Calculated properties

GaP (gallium monophosphide) in F-43m, #216, substitutional Si on the P site at the P-core 30° Shockley partial, Burgers vector 1/6⟨112⟩, line along ⟨110⟩, glide plane (111), core structure: glide set, with its core atoms paired along the line, one defect per 15.4 Å of line by r2SCAN → shortest interatomic distance from Si in the bulk crystal (charge state -1) 2.35 Å, Lowdin charge of Si, bulk defect in charge state -1 -0.08 e
AlP (aluminum monophosphide) in F-43m, #216, substitutional Si on the P site at the P-core 30° Shockley partial, Burgers vector 1/6⟨112⟩, line along ⟨110⟩, glide plane (111), core structure: glide set, with its core atoms paired along the line, one defect per 15.5 Å of line by r2SCAN → Si nearest-neighbour distance at the dislocation core (q = -1) 2.36 Å, Löwdin charge on Si at the dislocation core in charge state -1 -0.19 e, core-centre distance of the minimum-energy site, charge -1 0.7 Å, percentage excess in Voronoi volume, in the pristine core, at its preferred site in charge state -1 1.4 %